Calculated properties

We ran LAK on r2SCAN geometries on a Zn atom (with a share of the trapped electrons; neighbours O at 1.94, 1.99 and 1.99 Å; nearest metal In at 2.58 Å; 2.2 Å from the defect) at an O vacancy holding one H (charge -1; as H on metal; the missing O was bonded to 1 In and 3 Zn; nearest metals In at 1.4 Å, Zn at 2.2 Å, Zn at 2.4 Å, Zn at 3.0 Å and In at 3.2 Å) in InGaZnO₄ in the amorphous phase (remark: such values missed their lab check; a learned potential made the glass; metals trap two of the electrons, and in HSE06 such forms are almost never as stable as charge +1; includes a lasting rearrangement of the glass) and found that its ⁶⁷Zn C_Q is 11.5 MHz and its quadrupolar asymmetry is 0.32.